First-principles data

We ran DFT-HSE06 on a 2D slab of Hf<sub>4</sub>S<sub>4</sub>Te<sub>3</sub>Se (remark: doubtful: it includes the strain energy of another functional's geometry) and found that its alloy formation energy referenced to the corresponding HfSTe and HfSSe sheets is 1.653 meV/atom.